Formula	Symmetry	System	Theory	Work function [eV]
tetragonal cesium rhodium germanide (CsRh4Ge3)	P4/mmm	(001) surface	r²SCAN+rVV10	0.78
tetragonal W4VGe2Si	I4/mcm	(100) surface	PBEsol	4.39
hexagonal nickel gallium germanide (Ni3Ga2Ge)	P-6m2	(0001) surface, different cut, spin-unpolarized	r2SCAN	4.66
tetragonal cobalt tantalum germanide (Co2TaGe)	I4/mmm	(112) surface	r2SCAN	4.64